Within PET-OMat-S (machine-learned potential), Pb5S2Se2Te [R3m, rhombohedral] is found to have an E_f of -0.52 eV/atom.
PtNi2Zn [I-4m2] was studied in r2SCAN+rVV10 (remark: doubtful: it includes the strain energy of another functional's geometry), where its E_f equals -0.26 eV/atom.
HfPtNiAl [F-43m] was studied in r²SCAN, where its E_f equals -0.87 eV/atom.
YZrN2 [P4/mmm, tetragonal] was studied in HSE (remark: doubtful: it includes the strain energy of another functional's geometry), where its E_f equals -1.80 eV/atom.
HfZrMoPt [P4mm, tetragonal] was studied in HSE, where its E_f equals -0.66 eV/atom.
Within r2SCAN+SOC, SrLaPt2Ga2 [P-3m1, trigonal] is found to have an E_f of -0.99 eV/atom.
BeCu2BrCl3 [Cm, monoclinic] was studied in r²SCAN, where its E_f equals -0.97 eV/atom.
TiNbSi2 [C2/m, monoclinic] was studied in r²SCAN, where its E_f equals -0.44 eV/atom.